Within HSE06 on r2SCAN+rVV10 geometries, (Y_Zr, V_O) defect pair at the 180° domain wall parallel to (010) in the polar orthorhombic Pca2₁ phase of ZrO<sub>2</sub> (wall: locally Pbca with tetragonal pattern reversed and polar layers in register, charge: +1, defect positions: (0, 0, 0) and (-0.25, -0.25, 0.25) in nonpolar parent cell, site: O (CN 3), wall area per complex: 54 Å², wall motion: O crosses cation plane) (remark: not checked against measurements) is found to have an intrinsic domain-wall motion barrier (no defect) for the same wall area of 0.768 eV.
Within HSE06 on r2SCAN+rVV10 geometries, substitutional lanthanum at the Hf site in the 180° polarization domain wall lying on (010) in Pca2_1 Hf<sub>0.5</sub>Zr<sub>0.5</sub>O<sub>2</sub> (with the tetragonal pattern kept and the polar layers in register, cations ordered in planes that alternate along c, at -2% biaxial strain across the polar axis, charge -1, defect at (0, 0, 0) of the non-polar parent's cell, one defect per 53 Å² of wall, wall moving with oxygen staying in its cation tetrahedron) (remark: not checked against measurements) is found to have an intrinsic domain-wall motion barrier (no defect) for the same wall area of 0.098 eV.
Ge_Al at the 180° domain wall parallel to (10-10) in hexagonal wurtzite AlN (zigzag-type IDB*, defect charge state +1, defect coverage of one per 185 Å² of wall, planar wall displacement) was studied in r2SCAN on r2SCAN+rVV10 geometries (remark: not checked against measurements), where its intrinsic domain-wall motion barrier (no defect) for the same wall area equals 6.017 eV.
Within HSE06 on r2SCAN+rVV10 geometries, (Y_Hf, V_O) defect pair at the 180° domain wall parallel to (100) in the polar orthorhombic Pca2₁ phase of Hf<sub>0.5</sub>Zr<sub>0.5</sub>O<sub>2</sub> (with the tetragonal pattern reversed and the polar layers in register, cations ordered in planes that alternate along c, charge +1, defect at (0, 0, 0) and (0.25, -0.25, 0.25) of the non-polar parent's cell, 3-fold O site, one defect per 51 Å² of wall, wall moving with oxygen crossing the cation plane) (remark: not checked against measurements) is found to have an intrinsic domain-wall motion barrier (no defect) for the same wall area of 0.106 eV.
Within LDA on r2SCAN+rVV10 geometries, Al in place of Hf at the 180° domain wall on (010) in polar orthorhombic (Pca21) HfO2 (with the tetragonal pattern reversed and the polar layers in register, which is locally Pbca, at -2% biaxial strain across the polar axis, charge -1, defect at (0, 0, 0) of the non-polar parent's cell, one defect per 52 Å² of wall, wall moving with oxygen crossing the cation plane) (remark: not checked against measurements) is found to have an intrinsic domain-wall motion barrier (no defect) for the same wall area of 0.775 eV.
Within LDA on r2SCAN+rVV10 geometries, substitutional silicon at the Zr site in the 180° polarization domain wall lying on (100) in Pca2_1 ZrO<sub>2</sub> (with the tetragonal pattern reversed and the polar layers in register, charge 0, defect at (0, 0, 0) of the non-polar parent's cell, one defect per 51 Å² of wall, wall moving with oxygen crossing the cation plane) (remark: not checked against measurements) is found to have an intrinsic domain-wall motion barrier (no defect) for the same wall area of 0.103 eV.
a vacancy of O at the 180° domain wall on (010) in polar orthorhombic (Pca21) HfO2 (with the tetragonal pattern reversed and the polar layers in register, which is locally Pbca, charge +1, defect at (0.25, 0.75, 0.25) of the non-polar parent's cell, 3-fold O site, one defect per 53 Å² of wall, wall moving with oxygen crossing the cation plane) was studied in r2SCAN+rVV10 (remark: not checked against measurements), where its intrinsic domain-wall motion barrier (no defect) for the same wall area equals 0.826 eV.
substitutional gadolinium at the Zr site in the 180° polarization domain wall lying on (010) in Pca2_1 ZrO<sub>2</sub> (Pbca-like wall, tetragonal mode reversed, polar layers in registry, charge state -1, defect at (0, 0, 0) in the nonpolar parent cell, one defect per 54 Å² of wall, wall motion with O passing through the cation plane) was studied in HSE06 on r2SCAN+rVV10 geometries (remark: not checked against measurements), where its intrinsic domain-wall motion barrier (no defect) for the same wall area equals 0.768 eV.
Within r2SCAN on r2SCAN+rVV10 geometries, Ta_Al at the 180° domain wall parallel to (11-20) in hexagonal wurtzite AlN (armchair 180° wall, charge state +2, A = 107 Å² per defect, wall moved as a whole and held flat) (remark: not checked against measurements) is found to have an intrinsic domain-wall motion barrier (no defect) for the same wall area of 2.048 eV.
Within r2SCAN on r2SCAN+rVV10 geometries, Ce in place of Al at the 180° domain wall on (11-20) in wurtzite AlN (the armchair inversion boundary, charge +1, one defect per 107 Å² of wall, wall moving held flat) (remark: not checked against measurements) is found to have an intrinsic domain-wall motion barrier (no defect) for the same wall area of 2.048 eV.
Within r2SCAN on r2SCAN+rVV10 geometries, Mg_Al at the 180° domain wall parallel to (10-10) in hexagonal wurtzite AlN (zigzag-type IDB*, defect charge state -1, defect coverage of one per 185 Å² of wall, planar wall displacement) (remark: not checked against measurements) is found to have an intrinsic domain-wall motion barrier (no defect) for the same wall area of 6.017 eV.
Within HSE06 on r2SCAN+rVV10 geometries, a vacancy of Al at the 180° domain wall on (10-10) in wurtzite AlN (the zigzag inversion boundary IDB*, charge -3, one defect per 93 Å² of wall, wall moving held flat) (remark: not checked against measurements) is found to have an intrinsic domain-wall motion barrier (no defect) for the same wall area of 3.071 eV.
Within r2SCAN+rVV10, Li_Zn at the 180° domain wall parallel to (21-30) in hexagonal wurtzite ZnO (kinked IDB*, kink spacing 2½ cells, migrating by kink motion, charge state -1, one defect per 89 Å² of wall) (remark: not checked against measurements) is found to have an intrinsic domain-wall motion barrier (no defect) for the same wall area of 0.491 eV.
Within r2SCAN on r2SCAN+rVV10 geometries, a Ga-site vacancy defect within a 180° ferroelectric domain wall lying in the (21-30) plane of wurtzite GaN (kinked IDB*, kink spacing 2½ cells, migrating by kink motion, charge state -3, one defect per 87 Å² of wall) (remark: not checked against measurements) is found to have an intrinsic domain-wall motion barrier (no defect) for the same wall area of 1.135 eV.
Within r2SCAN on r2SCAN+rVV10 geometries, a vacancy of O at the 180° domain wall on (110) in polar orthorhombic (Pca21) Hf0.5Zr0.5O2 (with the tetragonal pattern reversed and the polar layers in register, cations ordered in planes that alternate along c, charge +2, defect at (0.25, 0.75, 0.25) of the non-polar parent's cell, 3-fold O site, one defect per 74 Å² of wall, wall moving with oxygen crossing the cation plane) (remark: not checked against measurements; depends on the cell's width) is found to have an intrinsic domain-wall motion barrier (no defect) for the same wall area of 0.262 eV.
Within r2SCAN on r2SCAN+rVV10 geometries, a protonic defect bonded to O at the (010) 180° domain wall of ferroelectric orthorhombic Hf<sub>0.5</sub>Zr<sub>0.5</sub>O<sub>2</sub> (space group Pca2₁) (cations ordered in alternating (001) layers, wall conserving the tetragonal pattern and polar-layer registry, q = +1 defect on a 3-coordinate O site, (0.25, 0.75, 0.25) in the paraelectric parent cell, one per 53 Å² of wall, switching path with O inside its cation tetrahedron throughout) (remark: not checked against measurements) is found to have an intrinsic domain-wall motion barrier (no defect) for the same wall area of 0.158 eV.
Zn_Ga at the 180° domain wall parallel to (10-10) in hexagonal wurtzite GaN (zigzag-type IDB*, defect charge state -1, defect coverage of one per 99 Å² of wall, planar wall displacement) was studied in r2SCAN on r2SCAN+rVV10 geometries (remark: not checked against measurements), where its intrinsic domain-wall motion barrier (no defect) for the same wall area equals 3.418 eV.
Within PBEsol on r2SCAN+rVV10 geometries, La in place of Zr paired with a vacancy of O at the 180° domain wall on (010) in polar orthorhombic (Pca21) ZrO2 (with the tetragonal pattern kept and the polar layers in register, charge +1, defect at (0, 0, 0) and (-0.25, -0.25, 0.25) of the non-polar parent's cell, 3-fold O site, one defect per 54 Å² of wall, wall moving with oxygen staying in its cation tetrahedron) (remark: not checked against measurements) is found to have an intrinsic domain-wall motion barrier (no defect) for the same wall area of 0.098 eV.
substitutional samarium at the Hf site in the 180° polarization domain wall lying on (010) in Pca2_1 Hf<sub>0.5</sub>Zr<sub>0.5</sub>O<sub>2</sub> (Pbca-like wall with tetragonal mode reversed and polar layers in registry, layered cation order along c, q = -1, defect at (0, 0, 0) in the nonpolar parent cell, one defect per 53 Å² of wall, wall motion with O passing through the cation plane) was studied in r2SCAN on r2SCAN+rVV10 geometries (remark: not checked against measurements), where its intrinsic domain-wall motion barrier (no defect) for the same wall area equals 0.774 eV.
Within HSE06 on r2SCAN+rVV10 geometries, Y in place of Hf paired with a vacancy of O at the 180° domain wall on (110) in polar orthorhombic (Pca21) HfO2 (with the tetragonal pattern reversed and the polar layers in register, charge +1, defect at (0, 0, 0) and (0.25, -0.25, 0.25) of the non-polar parent's cell, 3-fold O site, one defect per 73 Å² of wall, wall moving with oxygen crossing the cation plane) (remark: not checked against measurements; depends on the cell's width) is found to have an intrinsic domain-wall motion barrier (no defect) for the same wall area of 0.308 eV.
Mg in place of Ti at the 180° domain wall on (100) in tetragonal PbTiO3 (with a and b clamped to SrTiO3, charge -2, defect at (0.5, 0.5, 0.5) of the non-polar parent's cell, one defect per 65 Å² of wall, wall moving held flat) was studied in LDA on r2SCAN+rVV10 geometries (remark: not checked against measurements; may not be converged with the cell's length), where its intrinsic domain-wall motion barrier (no defect) for the same wall area equals 0.360 eV.
Within HSE06 on r2SCAN+rVV10 geometries, Hf_Al at the 180° domain wall parallel to (21-30) in hexagonal wurtzite AlN (charge state +1, one defect per 83 Å² of an IDB* kinked every 2½ cells, wall step displacing the kinks, +4% biaxial strain perpendicular to the polarization) (remark: not checked against measurements) is found to have an intrinsic domain-wall motion barrier (no defect) for the same wall area of 0.654 eV.
substitutional W_Ti at the 180° domain boundary on (100) in tetragonal BaTiO<sub>3</sub> (SrTiO<sub>3</sub>-clamped a and b axes, net charge +2 on the defect, crystal coordinates (0.5, 0.5, 0.5) in the non-polar parent cell, defect density on the wall 1 per 65 Å², wall moving as a whole flat front) was studied in PBEsol on r2SCAN+rVV10 geometries (remark: not checked against measurements), where its intrinsic domain-wall motion barrier (no defect) for the same wall area equals 0.307 eV.
Within r2SCAN+rVV10, a vacancy of Li at the 180° domain wall on (11-20) in R3c LiNbO3 (Y wall, defect charged -1, at (0.25, 0.25, 0.25) of the rhombohedral cell of the unpolarized parent, 82 Å² of wall for each defect) (remark: not checked against measurements) is found to have an intrinsic domain-wall motion barrier (no defect) for the same wall area of 0.212 eV.